r²SCAN run on orthorhombic Au2SrGeSe4 in No. 23 finished: refractive index for light polarized along the a axis = 2.942, refractive index nb (E ∥ b) = 2.500, nc = 2.755
r²SCAN run on monoclinic ZnCu2SiTe2S2 in No. 5 finished: refractive index n for polarisation along θ = 34° from z, φ = 180° from x = 2.899, refractive index nb (E ∥ b) = 2.936, refractive index n for polarisation along θ = 56° from z, φ = 0° from x = 3.052
r2SCAN and r2SCAN+rVV10 run on tetragonal AlAgSiSe4 in No. 82 finished: no = 2.536, nc = 2.490
r²SCAN run on K2TiSi3O9 in R3 finished: no = 1.694, nc = 1.638
r2SCAN and r2SCAN+rVV10 run on tetragonal BiSr4PO in No. 107 finished: no = 2.708, nc = 2.614
r²SCAN run on Nb2Co2AlSb in I-42d finished: no = 4.708, nc = 4.715
r²SCAN run on W2MoSe4S2 in P3m1 finished: no = 3.767, nc = 2.316
r²SCAN run on tetragonal Sr4GeTe5 in No. 79 finished: no = 2.642, nc = 2.504
r²SCAN run on triclinic In3ZnAsTe4 in No. 1 finished: refractive index n for polarisation along θ = 7° from z, φ = 163° from x = 3.049, refractive index n for polarisation along θ = 83° from z, φ = −25° from x = 3.065, refractive index n for polarisation along θ = 89° from z, φ = 65° from x = 3.079
r²SCAN run on ZnGeO3 in Amm2 finished: refractive index for light polarized along the a axis = 1.820, refractive index nb (E ∥ b) = 1.800, nc = 1.663
r2SCAN and r2SCAN+rVV10 run on Al5Sb3Se3 in Pmm2 finished: refractive index for light polarized along the a axis = 2.754, refractive index nb (E ∥ b) = 2.672, nc = 2.731
r2SCAN and r2SCAN+rVV10 run on rhombohedral ZnMg4Se5 in No. 160 finished: no = 2.164, nc = 2.132
r²SCAN run on triclinic Zr3HfO8 in No. 1 finished: refractive index n for polarisation along θ = 4° from z, φ = −74° from x = 2.201, refractive index n for polarisation along θ = 86° from z, φ = 92° from x = 2.211, refractive index n for polarisation along θ = 89° from z, φ = −178° from x = 2.265
r²SCAN run on Ba(PF6)2 in P-4m2 finished: no = 1.356, nc = 1.351
r²SCAN run on triclinic La2Si2O7 in No. 1 finished: refractive index n for polarisation along θ = 76° from z, φ = −107° from x = 1.838, refractive index n for polarisation along θ = 21° from z, φ = 23° from x = 1.841, refractive index n for polarisation along θ = 74° from z, φ = 158° from x = 1.871
r2SCAN and r2SCAN+rVV10 run on orthorhombic Ba4GeSiS8 in No. 26 finished: refractive index for light polarized along the a axis = 2.237, refractive index nb (E ∥ b) = 2.152, nc = 2.222
r2SCAN and r2SCAN+rVV10 run on Ba2SiSe5 in Cm finished: refractive index n for polarisation along θ = 69° from z, φ = 180° from x = 2.313, refractive index nb (E ∥ b) = 2.380, refractive index n for polarisation along θ = 21° from z, φ = 0° from x = 2.420
r²SCAN run on CsHoSiS4 in P212121 finished: refractive index for light polarized along the a axis = 2.160, refractive index nb (E ∥ b) = 2.120, nc = 1.953
r²SCAN run on CaB3O5(OH) in Pna21 finished: refractive index for light polarized along the a axis = 1.659, refractive index nb (E ∥ b) = 1.634, nc = 1.622; vs measured: CaB3O5(OH) (phase not stated): refractive index 1.608 (at 589 nm, least principal value)
r²SCAN run on tetragonal CoYSrO4 in No. 107 finished: no = 2.453, nc = 2.333
r2SCAN and r2SCAN+rVV10 run on tetragonal Sr4SbPO in No. 107 finished: no = 2.612, nc = 2.547
r²SCAN run on POF in P21 finished: refractive index n for polarisation along θ = 86° from z, φ = 0° from x = 1.506, refractive index n for polarisation along θ = 4° from z, φ = 180° from x = 1.661, refractive index nb (E ∥ b) = 1.743
r²SCAN run on NdPO4 in P6222 finished: no = 1.631, nc = 1.732; vs measured: NdPO4 (monazite, P21/c): refractive index 1.795 (at 589 nm, middle principal value, natural mineral), refractive index 1.86 (at 589 nm, greatest principal value, natural mineral)
r²SCAN run on Be4Si2O7(OH)2 in Cmc21 finished: refractive index for light polarized along the a axis = 1.589, refractive index nb (E ∥ b) = 1.606, nc = 1.615; vs measured: refractive index 1.602 (bertrandite, at 589 nm)